DFT results

With r²SCAN+rVV10, we obtain for the (110) surface of pyrochlore Y2Hf2O7 (Fd-3m) an ionization potential of 5.83 eV. Calculations on CuSnZr (Pnma) with DFT (r2SCAN) yield a ratio of the second-greatest to the greatest of the three principal plasma energies of 0.71, a share of sunlight that a flat surface absorbs of 50 %, a transmittance of daylight through a film 200 nm thick of 0.00 %, a plasmonic quality −ε1/ε2 at 555 nm of 0.00, a reflectance at 555 nm of 45 % and a contrast of the reflectance between polarisations at 555 nm of 4 points. With r²SCAN+rVV10, we obtain for the (111) facet of arsenic pentasulfide (As2S5) (Fdd2) (remark: may be polar) a surface energy of 0.27 J/m². With HSEsol, we obtain for CsErZnSe3 (Cmcm) (remark: 4f moments left out) a net moment of 0.00 μB per atom. With DFT (r2SCAN), we obtain for HfSbSc (I4/mmm) an energy of formation of -0.74 eV per atom. Calculations on Ga2O9Ti2Zn2 (C2/m) (NM calculation) with r²SCAN+U yield a calculated least direct gap of 2.49 eV. With r²SCAN+DMFT at 600 K with U = 7.5 eV and a fixed double counting, we obtain for CsCr2Se4 (P2/m) (u: 7.5, double counting: fixed, bands: r2scan, kelvin: 600) a resistivity's change with a tenth of the assumed scattering rate of 44 % and a paramagnet's electronic thermal conductivity at 600 K by DMFT of 4.0 W/(m K). Calculations on O5Sc6 (C2/m) with DFT (r2SCAN) yield a plasma energy in r2SCAN of 3.14 eV, a resistivity at 300 K of a square wire 8 nm wide in r2SCAN of 92.0 μΩ cm, a phonon-limited resistivity at 77 K by Ziman's formula of 8.08 μΩ cm, a Drude lifetime of the electrons at 300 K in r2SCAN of 5.8 fs, a rise of the phonon-limited resistivity with temperature at 300 K in r2SCAN of 0.406 % per K and a ratio of the highest to the lowest resistivity by direction in r2SCAN of 1.40. With DFT (r2SCAN), we obtain for F7Lu2Na (Cmm2) a calculated Kane energy of the transition across the least direct gap of 0.29 eV and a calculated height of the onset of absorption above the band gap of 0.37 eV. Calculations on Rh5Y (P6/mmm) with DFT (r2SCAN) yield a shear modulus of 81 GPa and a Young's modulus of 214 GPa. Calculations on columbite calcium metaniobate(010) with DFT (PBEsol) yield a surface energy of 0.85 J/m². In the lab, Pr (P63/mmc) shows a work function of 2.7 eV (value at 0 K). With DFT (r2SCAN), we obtain for alpha-praseodymium(20-21) a work function of 3.05 eV. Calculations on Al2N3Ti5 (R-3m) with phonons alone in r²SCAN, at 300 K yield a mean free path of electrons at 300 K in r2SCAN, with any correction for spin-orbit coupling of 5.3 nm and a phonon-limited resistivity at 300 K in r2SCAN, with any correction for spin-orbit coupling of 42.27 μΩ cm. Calculations on Pt2Ge (I4/mmm) with linear response in r²SCAN yield an electron-phonon coupling λ of 0.27. With revTPSS, we obtain for CrV (Pm-3m) a net moment of 0.00 μB per atom. With PBEsol, with HSE06's band energies, we obtain for cubic CaZrF6 (Fm-3m) an acoustic phonons' share of the holes' resistance, to the nearest 5% of 5 %, a momentum relaxation time of holes of 2 fs, a hole mobility from full matrix elements, along the best axis of 0.0 cm²/(V s), a size of the Seebeck coefficient with 10¹⁸ holes per cm³, by that model of 790 μV/K, a holes' density-of-states mass on HSE06's bands of 16.01 mₑ and a weighted hole mobility, the mobility times the density-of-states mass to the power 3/2 of 31 cm²/(V s). Calculations on As3Na4 (Cmcm) with r²SCAN+rVV10 yield a bulk modulus of 29 GPa. With DFT (r2SCAN), we obtain for CSc4 (P-3m1) (remark: the magnetic order is undecided) a net moment of 0.28 μB per atom. In experiments on Bi2NiMnO6 (C2), the saturation moment per atom is 0.4 μB (bulk). With DFT (r2SCAN), we obtain for bismuth nickel manganese oxide (Bi2NiMnO6) (P21/c) a net moment of 0.50 μB per atom. With Slack's formula on r²SCAN's elastic constants, we obtain for InO3Sc (P63cm) a lattice thermal conductivity at 300 K by Slack's formula of 1.9 W/(m K). With DFT (r2SCAN), we obtain for AuDyTl2 (I4/mmm) an energy of formation of -0.47 eV per atom. Calculations on Na2S3Zr (C2/m) with phonons at Γ and the response to a field (r²SCAN+rVV10) yield a static permittivity, as AMSET was given it of 16.8 and a polar phonon's effective energy of 40 meV. Calculations on GeH6K2 (Fm-3m) with r²SCAN+rVV10 yield a highest vibration at Γ, without the longitudinal shift of 1702 cm⁻¹, a strongest Raman line between 120 and 400 cm⁻¹ of 133 cm⁻¹, a scattering efficiency of the strongest Raman line between 120 and 400 cm⁻¹ of 40.2 10⁻⁹ per cm and steradian, a share of the strongest Raman line between 120 and 400 cm⁻¹ in the spectrum's area of 2 % and a scattering efficiency of all the Raman lines between 120 and 400 cm⁻¹, longitudinal ones aside of 40.2 10⁻⁹ per cm and steradian. With r²SCAN+rVV10, we obtain for GeLiMgNa(331) (F-43m) a surface energy of 0.72 J/m². With r²SCAN+rVV10, harmonic, we obtain for tantalum triselenide (TaSe3) (P21/m) a lowest phonon among the waves that double the cell (negative if imaginary) by r2SCAN of 16 cm⁻¹, a highest phonon at Γ without the LO shift by r2SCAN of 263 cm⁻¹, a lowest optical phonon at Γ (negative if imaginary) by r2SCAN of 53 cm⁻¹, a mean phonon frequency by r2SCAN of 159 cm⁻¹, a zero-point energy by r2SCAN of 29.6 meV per atom and a ratio of the lowest phonon gap's upper edge to its lower (1 if there is no gap) by r2SCAN of 1. With Boltzmann equation in r²SCAN+rVV10, we obtain for GaPr3Te2 (Fddd) (remark: without scattering by electrons; metallic, and in good metals electrons carry most of the heat; the lattice part leaves out scattering by electrons, so may be too high) a ratio of the best direction's lattice thermal conductivity to the worst's at 300 K by the Boltzmann equation in r2SCAN of 1.23, a lattice thermal conductivity in its worst direction at 300 K by the Boltzmann equation in r2SCAN of 9.64 W/(m K) and a mean lattice thermal conductivity in r2SCAN with dispersion forces at 300 K of 10.9 W/(m K). With DFT (r2SCAN), we obtain for B6GaO18Sr6Y(3-2-12) (R-3) an ionization potential of 5.28 eV. With Boltzmann equation in r²SCAN, we obtain for HfMoSb4 (Cm) a share of the lattice thermal conductivity that is tunnelling between modes at 300 K by the Boltzmann equation in r2SCAN of 0.69 % and a mean width of the phonons, as a share of their frequency, at 300 K by the Boltzmann equation in r2SCAN of 0.62 %. With DFT (r2SCAN), we obtain for TaNb2VTe8 (P-1) (remark: the magnetic order is undecided) a largest atomic moment of 2.13 μB, a magnetisation of 0.07 T, a size of the spin polarisation at Fermi level of 9 % and a lead of parallel spins over the best other order of 2 meV per magnetic atom. Calculations on N3Sc2Ti2(101) (C2/m) with DFT (r2SCAN) yield a work function of 2.96 eV. Calculations on Cd2La2Pd15 (R-3m) with DFT (r2SCAN) yield an energy of formation of -0.45 eV per atom. Calculations on GePtTe (P213) with HSE06 with spin-orbit coupling where it matters, over all directions yield a mean electron mass of 0.96 electron masses.